compound, space group, method, density of states at the Fermi level [per eV per atom]
Fe₆Ge₅, No. 12, r2SCAN, 0.42